Task: estimate the r2SCAN meta-GGA result for an O atom (bonded to 3 In; 3.03 Å from the defect) at interstitial H (charge -1; as a hydroxyl; nearest metals Zn at 2.6 Å, In at 2.6 Å, In at 2.7 Å, Ga at 2.8 Å and Ga at 3.1 Å) in a-In–Ga–Zn–O with cation ratio In:Ga:Zn = 4:2:3 (remark: such values missed their lab check; a learned potential made the glass; it may ionize in a larger cell; metals trap two of the electrons, and in HSE06 such forms are almost never as stable as charge +1).
Answer: ¹⁷O C_Q 5.38 MHz and electric field gradient asymmetry parameter 0.27

Q: What does rev-vdW-DF2 give for the reaction Pt(MeCp)(CH3)* → Pt(CH3)* + (MeCp)* on Pt(111)?
A: The d_TS(Pt-C), breaking bond is 2.49 Å, the ν‡ (magnitude of the imaginary frequency, fixed slab) is 90 cm-1, the net Bader charge of the adsorbate at the transition state is 0.17 e and the ΔE_ZPE‡ for the forward reaction is -0.05 eV.

Task: estimate the a collision-limit estimate on ωB97M-V//PBE0-D3(BJ) result for the gas-phase reaction GeMe3(tBu) → GeMe3 + tBu (remark: not checked against measurements).
Answer: log10 of the upper-bound first-order rate constant (s⁻¹) in the high-pressure limit at 200 °C -12.6, log10 of the upper-bound first-order rate constant (s⁻¹) in the high-pressure limit at 300 °C -6.8 and log10 of the upper-bound first-order rate constant (s⁻¹) in the high-pressure limit at 400 °C -2.8

Q: What does optB88-vdW//rev-vdW-DF2 give for surface-bound SiHBr on silicon-terminated tetragonal WSi₂(112) (remark: the same calculation in rev-vdW-DF2 missed its lab check; the surface itself rearranges)?
A: The ΔE_f (vs. SiH₄(g), HBr(g), H₂(g)) is -1.56 eV.